Computed values

Formula  Symmetry  Case  Method  Electronic density of states near the Fermi level (within about 0.4 eV) [states/eV per atom]
rhombohedral IrCa2B  R3m, No. 160  -  WC  0.620
tetragonal LaMg2Si2  I4/mmm, No. 139  As substituting for Si, dopant: As, 4.17%  r²SCAN  0.393
hexagonal ZrSc3  P-6m2, No. 187  -  PBEsol  1.585
IrO2  Pa-3  Br substituting for O, 6.25% Br  vdW-DF-cx  0.627